According to r²SCAN+SOC, As2Se3 [P21/m] has a valence-band spin-splitting energy of 0.00 meV, a k-linear spin-splitting coefficient of the valence band of 0.00 eV Å, a conduction band spin-splitting energy of 0.00 meV and a spin-splitting coefficient α$_{CB}$ of 0.00 eV Å.
According to r²SCAN+SOC, Bi3 Cl2 O4 Rb1 [Amm2] has a valence-band spin-splitting energy of 36 meV, a conduction band spin-splitting energy of 210 meV and a spin-splitting coefficient α$_{CB}$ of 1.4 eV Å.
At the r²SCAN+SOC level, At4 Cu1 Li3 [I-42m] shows a valence-band spin-splitting energy of 0.00 meV and a conduction band spin-splitting energy of 0.00 meV.
According to r²SCAN+SOC, Rb2NaLiS2 [Ibam] has a valence-band spin-splitting energy of 0.00 meV, a k-linear spin-splitting coefficient of the valence band of 0.00 eV Å, a conduction band spin-splitting energy of 0.00 meV and a spin-splitting coefficient α$_{CB}$ of 0.00 eV Å.